Simulation summary

Calculations on AlFeMn2Ti2 [Cmcm, orthorhombic] with DFT-r2SCAN yield a volumetric mass density of 5.56 g/cm^3, a decomposition energy ΔEd (compound minus competing phases) of 53 meV/atom, a cohesive energy per atom of 4.24 eV atom⁻¹ and an electronic density of states at the Fermi level N(EF) of 0.72 per eV per atom.
Calculations on TeO3 [C2/c, monoclinic] with DFT-r2SCAN yield a volumetric mass density of 5.28 g/cm^3, a decomposition energy ΔEd (compound minus competing phases) of 256 meV/atom and a cohesive energy per atom of 3.37 eV atom⁻¹. When TeO3 (α) is measured, the density is 5.07 g/cm³.